DFT results

r2SCAN+rVV10 predicts that a freestanding HfO2 membrane with (111) faces and 5 cation layers, derived from the polar oIII polymorph (Pca2_1) (polar c axis, 1 × (3 O → 2 N) per 45 Å² cell on each surface) (remark: not checked against measurements) has an average bond distance in metal layer 1 counting from the positively polarised surface of 2.118 angstrom, an average bond distance in metal layer 2 counting from the positively polarised surface of 2.115 angstrom, an average bond distance in metal layer 3 counting from the positively polarised surface of 2.128 angstrom, an average bond distance in metal layer 4 counting from the positively polarised surface of 2.128 angstrom and an average bond distance in metal layer 5 counting from the positively polarised surface of 2.099 angstrom.
r2SCAN+rVV10 predicts that an unsupported 8-cation-layer Hf0.5Zr0.5O2 (101) slab cleaved from the tetragonal P42/nmc phase (4 H2O adsorbed on each side of the slab per 45 Å² cell, Hf and Zr on alternating planes, indexed to a 3.6 × 3.6 × 5.2 Å bulk cell) (remark: not checked against measurements) has a mean cation–anion bond length in cation layer 1 (numbered from the surface, average of the two faces) of 2.124 angstrom, a mean cation–anion bond length in cation layer 2 (numbered from the surface, average of the two faces) of 2.147 angstrom, a mean cation–anion bond length in cation layer 3 (numbered from the surface, average of the two faces) of 2.147 angstrom and a mean cation–anion bond length in cation layer 4 (numbered from the surface, average of the two faces) of 2.149 angstrom.
r2SCAN+rVV10 predicts that an unsupported 8-cation-layer ZrO2 (112) slab cleaved from the tetragonal P42/nmc phase (indexing cell 3.6 Å × 3.6 Å × 5.2 Å, H2O uptake of 2 per 37 Å² per side) (remark: not checked against measurements; it may have no barrier to the lower form; only metastable) has a mean cation–anion bond length in cation layer 1 (numbered from the surface, average of the two faces) of 2.112 angstrom, a mean cation–anion bond length in cation layer 2 (numbered from the surface, average of the two faces) of 2.137 angstrom, a mean cation–anion bond length in cation layer 3 (numbered from the surface, average of the two faces) of 2.159 angstrom and a mean cation–anion bond length in cation layer 4 (numbered from the surface, average of the two faces) of 2.147 angstrom.